DFT results

a-In-Ga-O (cation ratio In:Ga = 1:5), O atom (bonded to 2 Ga; to 3 Ga without the defect; 2.11 Å from the defect) at an O vacancy holding one H (charge +1; as H on metal; the missing O was bonded to 3 Ga; nearest metals Ga at 2.0 Å, Ga at 2.2 Å, Ga at 2.7 Å, Ga at 3.0 Å and Ga at 3.3 Å) by r²SCAN (remark: not checked against measurements; a learned potential made the glass; includes a lasting rearrangement of the glass; without the cell's charged background, about 0.2 eV higher per unit of positive charge; with the core hole its sign may differ) -> initial-state ΔBE(O 1s) vs. the O mean in the defect-free film -0.82 eV, initial-state oxygen 1s core-electron binding energy minus that of the same atom without the defect -0.12 eV
amorphous SiO2 with 4.1 OH groups/nm², surface O atom (bonded to Si, and to Si of the adsorbate; 0.4 Å below the adsorbate-free surface's top heavy atom) beside the adsorbed product of the step O-SiH(NMe2)2* → O-SiH2(NMe2)* + MeN=CH2 (earlier: SiH(NMe2)3 binds at O-H and loses NMe2 as HNMe2), adsorbed at a surface density of 0.69 × 10¹⁴ per cm² by r2SCAN ΔSCF on r2SCAN+rVV10 geometries (remark: its lab check passed, but had no case like this; one small patch, and a learned potential made the glass; the surface is metastable, as it has a lower form; the product may have lower forms) -> O 1s BE (vs. E_vac of the adsorbate-free surface, one-point calibration to experiment) 538.24 eV, O 1s relative binding energy (substrate line set to zero) 0.03 eV, O 1s CLS in the initial-state approximation, relative to the substrate peak -0.05 eV, core-hole screening contribution to the O 1s BE shift relative to the substrate signal 0.08 eV
O vacancy near the interface of amorphous HfO2 on single-layer WSe2, 2.0 Å into the amorphous HfO2 from interface 1, total charge 0, reaction: the O vacancy + H2 → 2 H on its cations by HISS (remark: one path at one site in one model; the start was held apart, and is no minimum; the H2 is bound to the site; a doubtful saddle; no saddle lies above both ends; not checked against measurements) -> barrier for the forward reaction 0.00 eV
gaseous SbCl2(NHMe), name: dichloro(methylamido)antimony by ωB97M-V//ωB97X-D3(BJ) (remark: not checked against measurements) -> vertical ionization energy 9.44 eV, AEA 1.56 eV, anion vertical electron detachment energy (VEDE) 2.89 eV
cobalt metal (P63/mmc, No. 194), bound vacancy–oxygen pair, FM state, O 5-fold coordinated to Co, vacancy formation energy included, O chemical potential from O2(g) by RPBE (remark: not checked against measurements) -> dissolution energy neglecting zero-point vibrations 1.00 eV, zero-point-corrected energy of solution ΔE_sol 1.02 eV
InMe3 adsorbed on bare Pd(111), coverage 0.95 per nm², reacted: split into InCH3 (on Pd) and 2 × CH3 (on Pd), 2 In-C bonds opened by r2SCAN+rVV10 -> Σq_Bader over the original adsorbate atoms 0.48 e, adsorbate-induced work-function shift, Δφ -0.85 eV
Rh2Si (Pnma), 0.2 at.% excess Rh by PBEsol + dilute-defect thermodynamics (remark: the same calculation in r2SCAN missed its lab check on diffusion in compounds; a lower path may exist) -> Q_eff ∥ a (300 °C, Rh antisite-vacancy pair, formation + migration) 3.30 eV, effective E_a of diffusion by the divacancy mechanism at 300 °C, a direction, sum of formation and migration energies 3.90 eV
AlSrSi (P-6m2, No. 187), DFT-r2SCAN optimised crystal structure by r²SCAN -> G/A (ballistic) across (0001) 0.282 ×10¹⁵ S/m², G/A (ballistic) across (10-10) 0.414 ×10¹⁵ S/m², G/A (ballistic) across (11-20) 0.410 ×10¹⁵ S/m², G/A (ballistic) across (10-11) 0.379 ×10¹⁵ S/m²
reactant adduct in the vapor-phase ligand-exchange step AlCl3 + Al(CH3)3 → Al(CH3)Cl2 + Al(CH3)2Cl, in the singlet electronic state by PW6B95-D3(BJ)//ωB97X-D3(BJ) (remark: not checked against measurements) -> enthalpy minus the summed enthalpies of the isolated reactants, all at 298 K -53.5 kJ mol⁻¹
an isolated pair of neutral K and Te atoms, lowest electronic state found, relative to the separate atoms by scalar-relativistic LDA (remark: not checked against measurements) -> interaction potential at an internuclear distance of 1.2 Å 81.23 eV, interaction potential at an internuclear distance of 1.3 Å 54.94 eV, interaction potential at an internuclear distance of 1.4 Å 37.09 eV, interaction potential at an internuclear distance of 1.5 Å 25.14 eV, interaction potential at an internuclear distance of 1.6 Å 17.12 eV, interaction potential at an internuclear distance of 1.8 Å 7.659 eV
formation of Hhfac* and NH2NH* from hfac* and N2H4* on Ir(211), Hhfac: hexafluoroacetylacetone (enol), hfac: hexafluoroacetylacetonate by r2SCAN+rVV10//rev-vdW-DF2 (remark: the same calculation in rev-vdW-DF2 missed its lab check) -> activation barrier with respect to the separately adsorbed reactants 0.60 eV
gallium-doped wurtzite Al0.75Sc0.25N (8.33% of cation sites), film orientation (0001), -2% biaxial strain, Al32Sc12Ga4N48 simulation cell, one quasi-random structure by LDA (remark: not checked against measurements) -> c-axis longitudinal acoustic velocity with piezoelectric stiffening 9.29 km s⁻¹
gaseous CF3Br, name: bromotrifluoromethane by binary-encounter-Bethe (BEB) theory on Hartree-Fock orbitals with an ωB97M-V threshold (remark: not checked against measurements) -> Maxwellian-averaged ionization rate coefficient at an electron temperature of 2 eV 9.7e-17 m³/s, Maxwellian-averaged ionization rate coefficient at an electron temperature of 3 eV 9.5e-16 m³/s, Maxwellian-averaged ionization rate coefficient at an electron temperature of 5 eV 7e-15 m³/s, Maxwellian-averaged ionization rate coefficient at an electron temperature of 10 eV 4.2e-14 m³/s
gas-phase ion-pair formation e⁻ + ScCl3(OMe2) → ScCl2(OMe2)⁺ + Cl⁻ + e⁻ by PBE0-D3(BJ)//ωB97X-D3(BJ) (remark: not checked against measurements) -> thermochemical reaction threshold ΔE(0 K) 7.64 eV
the reaction Al(Me-amd)(CH3)* → Al(Me-amd)* + CH3* on Al/Co-terminated CoAl(110), Me-amd: N,N'-dimethylacetamidinate by RPBE//rev-vdW-DF2 (remark: the top lies below the separated reactants or products) -> transition-state energy relative to the adsorbed reactant -0.13 eV
ReLu2C2 (Pnma, No. 62), r2SCAN-optimized geometry with lattice parameters b < a < c by HSE06 -> ρλ along the a axis at constant λ 22.2 ×10⁻¹⁶ Ω m², ρ₀λ product along b (constant mean free path approximation) 21.8 ×10⁻¹⁶ Ω m², ρ₀λ product along c (constant mean free path approximation) 40.3 ×10⁻¹⁶ Ω m², ρλ (constant λ, from direction-averaged σ) 25.9 ×10⁻¹⁶ Ω m²
gaseous AsH2(CF3)⁻, doublet, anion of: (trifluoromethyl)arsine by ωB97X-D3(BJ) (remark: the ion is at best metastable) -> As partial atomic charge (Hirshfeld) -0.30 e, Hirshfeld atomic charge of each H -0.06 e, CF3 Hirshfeld charge -0.57 e, Hirshfeld spin population on the As atom 0.63, Hirshfeld spin density on each hydrogen atom 0.02, trifluoromethyl ligand spin population (Hirshfeld analysis) 0.33
aqueous conversion of [Zn(H3SiO4)(OH)(H2O)4] (octahedral, singlet, ligand bound by 1 O, protonated at O ×3) to [Zn(H3SiO4)(OH)(H2O)3] (trigonal bipyramidal, singlet, ligand bound by 1 O, protonated at O ×3), balanced by liquid water; ligand, in any protonation state: silicate by LC-ωPBE-D3(BJ)/SMD//B3LYP-D4 with no outer waters (remark: not checked against measurements) -> standard ΔG at 25 °C -8.1 kJ mol⁻¹
Sn2Rh (I4/mcm, No. 140), DFT-r2SCAN optimised crystal structure by r2SCAN + Boltzmann transport with a constant mean free path (remark: not checked against measurements) -> [ρ(B) − ρ(0)]/ρ(0) (orbital, B ⊥ J, mean of three axes, Bλ = 100 T nm) 2.3 %, [ρ(B) − ρ(0)]/ρ(0) (orbital, B ⊥ J, mean of three axes, Bλ = 1000 T nm) 53 %, orbital contribution to the longitudinal magnetoresistance at Bλ = 100 T nm, averaged over x, y and z 1.3 %, orbital contribution to the longitudinal magnetoresistance at Bλ = 1000 T nm, averaged over x, y and z 19 %
Ag substituting for Al at the Σ3 (112)[1-10] symmetric tilt grain boundary in CsCl-type NiAl, 1.24 solute atoms per nm² by PBEsol + Landauer transport (remark: the same calculation in r2SCAN missed its lab check on pure metals' clean boundaries; may not be converged) -> added area-specific resistance vs. the undoped boundary 0.027 fΩ m², areal resistance 0.307 fΩ m², electron reflection coefficient R (mean) 24.4 %, area-normalised Landauer conductance, G/A 0.7945 ×10¹⁵ S/m²
gaseous Al(CH3CH(CH2)CH3)2(MeCp), 10 Pa mixed with 100 Pa of N2 by unimolecular rate theory on PBE0-D3(BJ) (remark: the same calculation in ωB97M-V missed its lab check on main-group rates) -> log10 of the total first-order rate constant for one-step unimolecular decomposition, in s⁻¹, at 100 °C -6.0, log10 of the total first-order rate constant for one-step unimolecular decomposition, in s⁻¹, at 200 °C -2.0, log10 of the total first-order rate constant for one-step unimolecular decomposition, in s⁻¹, at 300 °C 0.7, log10 of the total first-order rate constant for one-step unimolecular decomposition, in s⁻¹, at 400 °C 2.5, onset temperature of one-step unimolecular decomposition, criterion k_tot = 0.01 s⁻¹ 200 °C
near-interface trivalent silicon (two Si back bonds, one O back bond), Al2O3 on Si(001), 0.6 Å into the Si from interface 2, the lower (001) face of Si against Al2O3, total charge 0, reaction: Si• + H2O → Si-OH + H by RPBE (remark: one path at one site in one model; a route with other bond changes is lower; the released atom ends up bonded, not free; not checked against measurements) -> saddle-point energy relative to the neutral dangling bond and H2O at infinite separation 1.09 eV
Si36N22C28H54 model of a-SiCN:H at 39 at% H, reaction Si-C + CH3OH → Si-OCH3 + H-C of one molecule with one Si-C bond, one site picked for a low-lying TS, d(Si–C) = 1.96 Å, attacked Si bound to 1 N + 3 C, leaving C to 1 H + 3 Si, ∠Si–C–X = 102°, 111°, 121° by r2SCAN on r2SCAN+rVV10 geometries (remark: the same calculation in r2SCAN+rVV10 missed its lab check on reaction energies; the glass is a bond-switching model) -> energy of the product minus that of the free molecule plus the empty glass -1.06 eV
second intermediate in the aqueous cleavage of the Si-O bond of Si(NH2)(OH)2-OSiH3 (a cluster model of silicon oxynitride) by HF, 3 further explicit waters, etchant at 1 mol/L, associative path; at this point: adduct by ωB97M-V/SMD//B3LYP-D4 -> Si–O(leaving group) Wiberg bond index 0.57, IAO charge on the central Si atom 1.85 e, IAO charge on the leaving O -1.04 e, Wiberg bond index of the newly formed Si–F bond 0.50
gaseous Ca(allyl)⁺, singlet, cation of: (allyl)calcium by ωB97X-D3(BJ) -> zero-point energy correction 1.879 eV
amorphous InGaZnO4 with 6.9 OH groups/nm², Cl atom (in Cl3Si; bonded to Si; one of 3 alike) of reacted SiCl4 (split into Cl3Si (on O) and Cl (on Ga)), adsorbed at a surface density of 0.86 × 10¹⁴ per cm² by r2SCAN ΔSCF on r2SCAN+rVV10 geometries (remark: not checked against measurements; one small patch, and a learned potential made the glass; the surface is metastable, as it has a lower form; other products may be lower) -> ΔE_B(Cl 2p3/2) relative to Si-bonded Cl in SiCl4 gas -1.48 eV, Cl 2p3/2 BE shift, initial-state part (reference: Cl bonded to Si in gas-phase SiCl4) -0.32 eV, screening contribution to the Cl 2p3/2 binding energy shift with respect to Cl bound to Si in gaseous SiCl4 -1.16 eV
Si(110) with H termination away from the reaction site, reaction Si2H6(g) → Si2H5* + H* (dissociative adsorption; Si2H5 goes to the Ge atom and H to the Si atom) at two bonded surface atoms (bare Si and bare Ge), surface supercell of 1.25 nm² by r2SCAN+rVV10 -> d(Si–Ge) at the TS (bond formed) 2.88 Å, d(H–Si) at the TS (bond formed) 1.57 Å, d(Si–H) at the TS (bond cleaved) 1.80 Å, lower limit of the transition-state imaginary frequency 155 cm⁻¹
second transition state in the aqueous oxidation of the Si-Si bond of SiHF-Si on an edge of a ten-atom cage cut from silicon and capped with H, as on a (100) face (a cluster model of silicon) by H2O2, 3 further explicit waters, etchant at 1 mol/L, multistep oxidation; at this point: Si-O forms, Si-Si breaks, O-O breaks and 2 H transfers by ωB97M-V/SMD//B3LYP-D4 -> Si-Si Wiberg bond order (bond to the leaving group) 0.69, IAO charge on the central Si atom 0.94 e, IAO charge on the leaving Si 0.02 e
an antiparallel bilayer of ZrSe2 on GaSe in AbbA BaC stacking, sites lettered from the bottom, anions in capitals, strained to a common lattice by rev-vdW-DF2 (remark: not checked against measurements) -> out-of-plane potential difference (top minus bottom, in vacuum) -39.3 mV, interlayer shear mode (SM) frequency for rigid layers 10.9 cm⁻¹, rigid-layer LBM frequency 28.2 cm⁻¹
hydroxylated monoclinic ZrO2(-111), with 4.5 bridging OH per nm², reaction OH* + EtSH → SEt* + H2O (surface group's replacement), 1.33 nm² cell by RPBE//r2SCAN+rVV10 (remark: not checked against measurements; no saddle was found; the barrier from the intact adsorbed state is unknown; the product isn't quite the equation's) -> energetic span δE, max(E_j − E_i) with state j after state i, desorption included 0.58 eV
amorphous HfO2 with 6.7 OH per nm², reaction O-H* + Hf(NMe2)4 → O-Hf(NMe2)3* + HNMe2 (Hf(NMe2)4 = tetrakis(dimethylamido)hafnium) at a full inhibitor layer of (diethylamino)trimethylsilane (bound by SiMe3(NEt2) + H* → SiC3H9* + C4H11N; 2.5 per nm²), less one molecule per cell,, 1.19 nm² cell by HSE06-D3(BJ)//r2SCAN+rVV10 (remark: not checked against measurements; one patch of a glass that a learned potential made) -> final-state energy with products adsorbed, relative to reactants at infinite separation -1.59 eV
TiO2 with a rutile-type crystal structure, (100) film at -0.5% biaxial strain, space group Pnnm, the ideal rutile cell's axes, single domain at 0 K and fixed strain by GGA-PBEsol (remark: the same calculation in r2SCAN+rVV10 missed its lab check; its symmetry isn't settled; undoped rutile TiO2 comes out much too soft) -> mean static relative permittivity 500, static out-of-plane permittivity 405, static dielectric constant along a 405, b-axis static dielectric constant 315, zero-frequency relative permittivity for E ∥ c 780